DFT results

Crystal  Case  Functional  Remark  Log10 of the rate of crossing the barrier in s⁻¹ (from the gas at 1 Torr, per free site, 100 °C)  Log10 of the rate of crossing the barrier in s⁻¹ (from the gas at 1 Torr, per free site, 200 °C)  Log10 of the rate of crossing the barrier in s⁻¹ (from the gas at 1 Torr, per free site, 300 °C)  Log10 of the rate of crossing the barrier in s⁻¹ (from the gas at 1 Torr, per free site, 400 °C)  Log10 of the rate constant of crossing the barrier in s⁻¹ (from the adsorbed state, 100 °C)  Log10 of the rate constant of crossing the barrier in s⁻¹ (from the adsorbed state, 200 °C)
hydroxylated α-cristobalite SiO2(101) (single silanols, 4.9 OH/nm²)  reaction O-SiH2(OH)* + H2O → O-SiH(OH)2* + H2 (co-reactant's ligand exchange; following O-H* + SiH2(NEt2)2 → O-SiH2(NEt2)* + HNEt2 and then O-SiH2(NEt2)* + H2O → O-SiH2(OH)* + HNEt2; the grafted Si is bonded to one O of the surface), in-plane supercell area of 1.63 nm²  transition-state theory on rev-vdW-DF2//r²SCAN+rVV10  r2SCAN+rVV10 missed its lab check on barriers; a higher saddle may lie on the way  -8.1  -6.4  -5.3  -4.5  -6.0  -2.5